{"compound": "Ni", "space_group": "Fm-3m", "method": "LDA", "C12 [GPa]": 205.9, "C44 [GPa]": 154.4, "largest atomic spin magnetic moment [μB]": 0.601, "lab value": "C12 = 147 GPa (fcc, single crystal), C44 = 124.2 GPa (single crystal, 298 K), ordered moment = 0.6 μB (fcc, for Ni, 0 K, neutron diffraction)"}
{"compound": "iron", "space_group": "Im-3m", "system": "bcc starting configuration", "method": "LDA", "C12 [GPa]": 200.6, "C44 [GPa]": 153.4, "largest atomic spin magnetic moment [μB]": 1.917, "lab value": "C12 = 141 GPa (α, single crystal), C44 = 116 GPa (α, 298 K), ordered moment = 2.22 μB (bcc, for Fe, polarised neutron diffraction)"}